Simulation summary

Formula & Symmetry & Case & Theory & Remark & Result \\
\hline
YScAgIn & F$\bar{4}$3m & neutral Ag on the In site, 32-atom host supercell & r2SCAN+SOC & - & electronic density of states near the Fermi level (within about 0.4 eV) 0.753 states/eV per atom \\
AlSnS$_2$ & I4/mcm & (100) face, 11.7 Å thin film & HSE06 & doubtful: it includes the strain energy of another functional's geometry & surface energy per unit area 0.10 J m-2 \\